Task: estimate the r²SCAN+rVV10 result for one Au atom on free-standing monolayer 1H-WSe2 with a vacancy of one W and three of its Se neighbours (cut from the upper face) (remark: not checked against measurements; leaving the opening costs more).
Answer: permeation barrier through the sheet from the upper side, relative to the adsorption site where the atom lands 0.23 eV, energy barrier for penetration through the sheet from below, measured from the landing site 0.10 eV and permeation barrier across the sheet, referenced to the lowest-energy site 0.30 eV

Q: What does RPBE give for Cu_1 on Al(110) (remark: the same calculation in r2SCAN+rVV10 missed its lab check on barriers; the adatom is metastable, as it's lower once it enters or rearranges the surface)?
A: The adatom migration barrier for hopping in the most favorable direction is 0.483 eV, the hopping diffusion barrier along the second easiest direction is 1.037 eV and the surface exchange barrier is 0.446 eV.

Q: What does transition-state theory on ωB97M-V//r²SCAN+rVV10 give for the reaction Hf(OtBu)4 → Hf(OtBu)3* + OtBu* (Hf(OtBu)4 = tetrakis(tert-butoxo)hafnium) on amorphous WO3 with 4.1 OH/nm² (model of the native oxide on W) (surface cell area 1.46 nm², p = 10 Pa) (remark: r2SCAN+rVV10 missed its lab check on sticking probabilities; a higher saddle may lie on the way; one patch of a glass that a learned potential made; the product can fall back, so it assumes a further step that takes 1 s; with estimated vibrations)?
A: The log10(r_net / s⁻¹) per site at 150 °C, competing reactions neglected is -2.3, the log10(r_net / s⁻¹) per site at 250 °C, competing reactions neglected is -4.9, the log10(r_net / s⁻¹) per site at 350 °C, competing reactions neglected is -7.1 and the log10(r_net / s⁻¹) per site at 450 °C, competing reactions neglected is -8.7.

Task: estimate the HSE06 ΔSCF on r²SCAN+rVV10 geometries result for a C atom (in a molecule with no bond to the surface; bonded to H and 2 C; one of 3 alike) of intact adsorbed pyridine on (101) surface of α-cristobalite SiO2 with a single-silanol density of 4.9 nm⁻² (at a coverage of 0.61/nm²) (remark: not checked against measurements).
Answer: core-level C 1s binding-energy shift (relative to C bonded to H and 2 C in gaseous pyridine, 1.39 and 1.39 Å from its heavy neighbours) 0.08 eV